{"compound": "PtPdSi", "space_group": "I-4m2", "system": "point defect Au_Pd, substituted fraction x = 1/8", "method": "DFT-PBE", "density of states within about 0.4 eV of the Fermi level [states/eV per atom]": 0.413}
{"compound": "beta-germanium nitride(0001) surface", "system": "7.7 Å slab", "method": "HSE06@PBE", "calculated band gap [eV]": 2.06}
{"compound": "Hf4ZrC5", "space_group": "C2/m", "system": "(110) surface, 9.3 Å film", "method": "DFT-PBE", "remark": "doubtful: it includes the strain energy of another functional's geometry", "surface energy [J/m2]": 3.67}
{"compound": "MnP-type platinum silicide(001) surface", "system": "11.8 Å slab", "method": "optB88-vdW", "density of states within about 0.2 eV of the Fermi level [states/eV per atom]": 0.278}
{"compound": "Bi2Sb2SeTe5", "space_group": "Cm", "method": "DFT (r2SCAN)", "remark": "doubtful: the gap is so narrow that the bands may be inverted", "hole mass (harmonic mean over directions) [m_e]": 0.084}
{"compound": "VTiCN", "space_group": "R3m", "system": "point defect Hf_Ti, substituted fraction x = 1/7", "method": "DFT-PBEsol", "substitution energy [eV]": 0.39}
{"compound": "Si2GeO6", "space_group": "C2", "system": "neutral H interstitial, 36-atom cell", "method": "DFT-PBEsol", "remark": "doubtful", "largest spin moment on one atom [μB]": 0.343}
{"compound": "zircon (ZrSiO4)", "system": "(110)-oriented surface, 7.0 Å slab", "method": "DFT-PBE", "remark": "doubtful: it includes the strain energy of another functional's geometry", "surface energy [J/m2]": 1.07}